crystal, symmetry, method, result, experiment
tetragonal BaTaN2, P4/nmm, r²SCAN, density 8.35 g/cm³; energy relative to competing phases 151 meV per atom; cohesive energy per atom 6.07 eV atom⁻¹; density of states at the Fermi energy 0.57 per eV per atom, -
orthorhombic TiWB4, Immm, r²SCAN, density 8.90 g/cm³; energy relative to competing phases 89 meV per atom; cohesive energy per atom 6.87 eV atom⁻¹; density of states at the Fermi energy 0.30 per eV per atom, -
Na4BaBi2, R-3m, r2SCAN+rVV10, density 4.72 g/cm³; cohesive energy per atom 2.38 eV atom⁻¹, -
monoclinic ZrNbS6, Pm, r2SCAN+D4, density 3.87 g/cm³; energy relative to competing phases 26 meV per atom, -
hexagonal ScNbSn, P63/mmc, r²SCAN, density 7.07 g/cm³; cohesive energy per atom 4.98 eV atom⁻¹; density of states at the Fermi energy 0.518 per eV per atom, -
monoclinic NaGaI3Br, P21/c, r2SCAN+rVV10, density 4.12 g/cm³; energy relative to competing phases 4 meV per atom; cohesive energy per atom 2.63 eV atom⁻¹, -
monoclinic Na3BN2, C2/m, r2SCAN+rVV10, density 2.20 g/cm³; energy relative to competing phases 35 meV per atom; cohesive energy per atom 3.85 eV atom⁻¹, "Na3BN2 (monoclinic, P21/c): density = 2.15 g/cm³ (X-ray density from lattice parameters)"
tetragonal NaPdGe, P4/nmm, r²SCAN, density 5.38 g/cm³; energy relative to competing phases -6 meV per atom; cohesive energy per atom 3.41 eV atom⁻¹; density of states at the Fermi energy 0.31 per eV per atom, -
hexagonal BaPt, P63/mmc, r2SCAN+rVV10, density 9.24 g/cm³; energy relative to competing phases -31 meV per atom; cohesive energy per atom 5.03 eV atom⁻¹; density of states at the Fermi energy 0.24 per eV per atom, -
CaNi2B2, I4/mmm, r²SCAN, density 4.83 g/cm³; cohesive energy per atom 5.05 eV atom⁻¹; density of states at the Fermi energy 0.41 per eV per atom, -
monoclinic Tm(OH)2Cl, P21/m, vdW-DF-cx, density 5.86 g/cm³; energy relative to competing phases -38 meV per atom, -
TlNdSe2, R-3m, r2SCAN+rVV10, density 6.92 g/cm³; energy relative to competing phases -30 meV per atom, -
brucite Mg(OH)2, P-3m1, r²SCAN, density 2.42 g/cm³; cohesive energy per atom 4.28 eV atom⁻¹, "density = 2.4 g/cm³ (293 K), cohesive energy = 2005.9 kJ/mol (298 K)"
cubic Zn4TeCl6, F-43m, r2SCAN+rVV10, density 2.86 g/cm³; cohesive energy per atom 2.78 eV atom⁻¹, -
ScCl2F, Immm, r²SCAN, density 2.46 g/cm³; energy relative to competing phases 1 meV per atom, -
rhombohedral K2NaBP2, R-3m, r2SCAN+rVV10, density 1.87 g/cm³; cohesive energy per atom 3.18 eV atom⁻¹, -
tetragonal Ba4SnS4F4, I-42m, r²SCAN, density 4.42 g/cm³; energy relative to competing phases 49 meV per atom; cohesive energy per atom 4.86 eV atom⁻¹, -
LaBiO2Se, I4mm, r²SCAN, density 7.79 g/cm³; energy relative to competing phases 6 meV per atom; cohesive energy per atom 5.11 eV atom⁻¹, -
orthorhombic LiGaAl, Cmmm, r²SCAN, density 3.65 g/cm³; cohesive energy per atom 2.85 eV atom⁻¹; density of states at the Fermi energy 0.258 per eV per atom, -
orthorhombic Fe4ZnB4, Immm, r²SCAN, density 7.03 g/cm³; energy relative to competing phases 36 meV per atom; cohesive energy per atom 5.19 eV atom⁻¹; density of states at the Fermi energy 0.31 per eV per atom, -
Tl2Hg3SeS3, Cc, r2SCAN+rVV10, density 8.42 g/cm³; energy relative to competing phases 2 meV per atom; cohesive energy per atom 2.41 eV atom⁻¹, -
K2RhInH6, Fm-3m, r²SCAN, density 3.78 g/cm³; energy relative to competing phases 65 meV per atom; cohesive energy per atom 2.62 eV atom⁻¹, -
rhombohedral LiTh3AsO5, R-3m, r²SCAN, density 9.13 g/cm³; energy relative to competing phases 720 meV per atom; cohesive energy per atom 6.39 eV atom⁻¹; density of states at the Fermi energy 0.22 per eV per atom, -
tetragonal TiCuSiAs, P4/nmm, r2SCAN+rVV10, density 6.17 g/cm³; energy relative to competing phases 37 meV per atom; cohesive energy per atom 4.76 eV atom⁻¹; density of states at the Fermi energy 0.24 per eV per atom, -